Simulation summary

| Formula | Symmetry | System | Method | Remark | Result | experimental value |
|---|---|---|---|---|---|---|
| Hf4TiC5 | Immm | - | LAK | - | electronic density of states near the Fermi level (within about 0.2 eV) 0.112 states/eV per atom | - |
| HfSnS4 | C2/m | - | DFT-PBEsol | doubtful | electronic density of states near the Fermi level (within about 0.2 eV) 0.095 states/eV per atom | - |
| Na2AuAlCl6 | P4/mmm | - | DFT (LDA) | doubtful | electronic density of states near the Fermi level (within about 0.2 eV) 0.060 states/eV per atom | - |
| TaAsCl | R3m, No. 160 | [1-100], [0001] shear strain component = +1.2% | PBE+D3(BJ) | - | electronic density of states near the Fermi level (within about 0.2 eV) 0.520 states/eV per atom; Fermi velocity averaged over the Fermi surface 3.739 10⁵ m/s; strain energy 0.114 meV per atom; τ_shear 0.160 GPa | - |
| RuIr4Co3 | P2, No. 3 | - | DFT-PBEsol | - | electronic density of states near the Fermi level (within about 0.2 eV) 1.277 states/eV per atom; electron spin polarization in an energy window around E_F 4.81 %; highest spin magnetic moment among all atomic sites 1.193 Bohr magnetons | - |
| TaVSe2 | R-3m | - | DFT-PBEsol | doubtful | electronic density of states near the Fermi level (within about 0.2 eV) 1.129 states/eV per atom; Fermi velocity averaged over the Fermi surface 3.269 10⁵ m/s | - |
| ordered PtGe0.5Si0.5 | P2_1, No. 4 | - | DFT (r2SCAN) | - | electronic density of states near the Fermi level (within about 0.2 eV) 0.210 states/eV per atom | - |
| IrCuAl | C2/m | at 2 GPa | revPBE | - | electronic density of states near the Fermi level (within about 0.2 eV) 0.509 states/eV per atom | - |
| RbB2C6 | Amm2, No. 38 | keeping the CsB2C6 lattice | DFT (r2SCAN) | - | electronic density of states near the Fermi level (within about 0.2 eV) 0.218 states/eV per atom | - |
| NiCoN2Cl2 | Amm2, No. 38 | keeping the NiZnN2Cl2 lattice | rev-vdW-DF2 | - | electronic density of states near the Fermi level (within about 0.2 eV) 0.578 states/eV per atom; electron spin polarization in an energy window around E_F -0.44 %; highest spin magnetic moment among all atomic sites 0.482 Bohr magnetons | - |
| TiVO4 | Cmmm, No. 65 | - | SCAN | - | electronic density of states near the Fermi level (within about 0.2 eV) 0.445 states/eV per atom; electron spin polarization in an energy window around E_F 100 %; highest spin magnetic moment among all atomic sites 0.988 Bohr magnetons | - |
| TaHfN2 | Imm2, No. 44 | - | DFT-PBE | - | electronic density of states near the Fermi level (within about 0.2 eV) 0.574 states/eV per atom; Fermi velocity averaged over the Fermi surface 3.030 10⁵ m/s | - |
| copper(II) selenide | P4/nmm, No. 129 | - | DFT (LDA) | - | electronic density of states near the Fermi level (within about 0.2 eV) 0.670 states/eV per atom; Fermi velocity averaged over the Fermi surface 4.808 10⁵ m/s | - |
| VZr3N4 | Cmmm, No. 65 | - | DFT (LDA) | - | electronic density of states near the Fermi level (within about 0.2 eV) 0.459 states/eV per atom; electron spin polarization in an energy window around E_F 3.60 %; highest spin magnetic moment among all atomic sites 0.839 Bohr magnetons | - |
| SnHgS2 | P4/mmm, No. 123 | - | DFT-PBEsol | - | electronic density of states near the Fermi level (within about 0.2 eV) 0.238 states/eV per atom | - |
| LaFe2Si2 | I4/mmm, No. 139 | - | DFT-PBEsol | - | electronic density of states near the Fermi level (within about 0.2 eV) 0.722 states/eV per atom | - |
| PbSi3C2Ge2 | P3m1, No. 156 | 2 GPa | DFT (LDA) | doubtful: the k-mesh, or the interpolation on it, may be too coarse | electronic density of states near the Fermi level (within about 0.2 eV) 0.172 states/eV per atom | - |
| Ge2SiC | P3m1 | at 0.5 GPa | DFT (LDA) | - | electronic density of states near the Fermi level (within about 0.2 eV) 0.412 states/eV per atom; Fermi velocity averaged over the Fermi surface 6.528 10⁵ m/s | - |
| MnFeAl2Sn2 | P-4m2, No. 115 | under biaxial strain of -3.6% in the (001) plane | PW91 | - | electronic density of states near the Fermi level (within about 0.2 eV) 0.601 states/eV per atom; electron spin polarization in an energy window around E_F -43.69 %; highest spin magnetic moment among all atomic sites 2.071 Bohr magnetons | - |
| ScBN2 | P-6m2, No. 187 | - | LDA+SOC | - | electronic density of states near the Fermi level (within about 0.2 eV) 0.467 states/eV per atom; Fermi velocity averaged over the Fermi surface 1.791 10⁵ m/s | - |
| Mn2ZnAl | P4/mmm, No. 123 | - | DFT-PBEsol | - | electronic density of states near the Fermi level (within about 0.2 eV) 0.691 states/eV per atom; Fermi velocity averaged over the Fermi surface 3.751 10⁵ m/s; electron spin polarization in an energy window around E_F -46.37 %; highest spin magnetic moment among all atomic sites 2.448 Bohr magnetons | - |
| KFe2As2 | I4/mmm, No. 139 | uniaxially strained by +1% along [100] | DFT-PBE | - | electronic density of states near the Fermi level (within about 0.2 eV) 0.825 states/eV per atom; electron spin polarization in an energy window around E_F -65.80 %; highest spin magnetic moment among all atomic sites 0.844 Bohr magnetons | - |
| FeMoAs2 | Pmn2_1, No. 31 | - | DFT-PBEsol | - | electronic density of states near the Fermi level (within about 0.2 eV) 0.620 states/eV per atom; electron spin polarization in an energy window around E_F -58.48 %; highest spin magnetic moment among all atomic sites 1.924 Bohr magnetons | - |
| ordered Ta0.5Nb0.5MoP2 | Amm2, No. 38 | under biaxial strain of +3% in the (001) plane | DFT (LDA) | - | electronic density of states near the Fermi level (within about 0.2 eV) 0.512 states/eV per atom | - |
| Ge3C | P-4m2, No. 115 | - | LAK | - | electronic density of states near the Fermi level (within about 0.2 eV) 0.044 states/eV per atom | - |
| PbGe2C | P3m1, No. 156 | 4 GPa | DFT (LDA) | - | electronic density of states near the Fermi level (within about 0.2 eV) 0.433 states/eV per atom; Fermi velocity averaged over the Fermi surface 7.611 10⁵ m/s | - |
| ordered Hf0.25Zr0.5Ti0.25N | Imm2, No. 44 | under biaxial strain of +1.5% in the (001) plane | vdW-DF2 | - | electronic density of states near the Fermi level (within about 0.2 eV) 0.328 states/eV per atom | - |
| tetragonal La2CoO4 | I4/mmm | +2% biaxial strain in the (110) plane | DFT-PBE | - | electronic density of states near the Fermi level (within about 0.2 eV) 0.408 states/eV per atom; electron spin polarization in an energy window around E_F -62.08 %; highest spin magnetic moment among all atomic sites 1.487 Bohr magnetons; strain energy 6.701 meV per atom; mean in-plane stress (negative in compression) 4.038 GPa | unstrained La2CoO4 (phase not stated): ordered moment = 2.9 μB (single crystal, for Co, same in both magnetic phases, not corrected for zero-point reduction, neutron diffraction) |
| CoNiGeSi | Pmm2, No. 25 | - | WC | - | electronic density of states near the Fermi level (within about 0.2 eV) 0.536 states/eV per atom; Fermi velocity averaged over the Fermi surface 3.074 10⁵ m/s | - |
| WReS4 | - | sheet | DFT (LDA) | - | electronic density of states near the Fermi level (within about 0.2 eV) 0.484 states/eV per atom | - |
| Li2AgIn | F-43m | - | DFT-PBEsol | - | electronic density of states near the Fermi level (within about 0.2 eV) 0.317 states/eV per atom; Fermi velocity averaged over the Fermi surface 10.38 10⁵ m/s | - |
| VTaC2 | R-3m, No. 166 | under biaxial strain of +1% in the (10-10) plane | DFT-PBE | - | electronic density of states near the Fermi level (within about 0.2 eV) 0.430 states/eV per atom; Fermi velocity averaged over the Fermi surface 4.657 10⁵ m/s; strain energy 3.616 meV per atom; mean in-plane stress (negative in compression) 6.250 GPa | - |